First-principles data

| Formula | Space group | System | Functional | Remark | Anisotropic hyperfine constant b of ⁹³Nb (A∥ = a + 2b) [MHz] |
|---|---|---|---|---|---|
| monoclinic hafnium oxide | P2_1/c, monoclinic | H–Nb defect pair (H_i–Nb_Hf), charge +1, spin 1/2, about C1 symmetry, nucleus: Nb with 7 O at 2.05 to 2.20 Å and 1 H at 2.33 Å, part of the defect and with the most spin | PBEsol on HSE06 geometries | transition-metal guests' couplings missed their lab check; the orbital term is left out, and may be large | -92.5 |